Computed values

Crystal, Symmetry, System, Theory, Remark, E_form [eV]
HfTiN, #65, "neutral N-site vacancy (next to 4 Hf and 2 Ti), 24 atoms per supercell, pure elements as reference", WC, doubtful: it includes the strain energy of another functional's geometry, 5.0
TaWMo₂S₈, #25, "neutral W-on-S antisite (next to 1 Mo and 2 W), 24 atoms per supercell, pure elements as reference", rVV10, -, 5.0
Ba₃AlAs₃, #64, "neutral As-on-Al antisite, 28 atoms per supercell, pure elements as reference", MACE-MPA-0 (machine-learned potential), -, 1.5
half-Heusler HfPdSn, -, "neutral Sn-site vacancy, 24 atoms per supercell, pure elements as reference", r2SCAN, -, 4.3
IrAl, #156, "neutral Ir-site vacancy (site 2 of 4), 32-atom supercell at -3% equibiaxial strain parallel to (0001), Al-rich growth conditions", r2SCAN, doubtful: it includes the strain energy of another functional's geometry, 0.5
HfWN, #157, "neutral N-site vacancy (site 1 of 2), 27 atoms per supercell, pure elements as reference", rev-vdW-DF2, doubtful: it includes the strain energy of another functional's geometry, 3.4
α-Zn₃P₂, -, "neutral H at an interstitial site, phosphorus-rich, 40 atoms/cell", r2SCAN, doubtful: it includes the strain energy of another functional's geometry, 1.2
Sb₂BiBrI₂, #4, "neutral Bi-on-Br antisite, 36 atoms per supercell, pure elements as reference", optB88-vdW, doubtful: it includes the strain energy of another functional's geometry, 0.9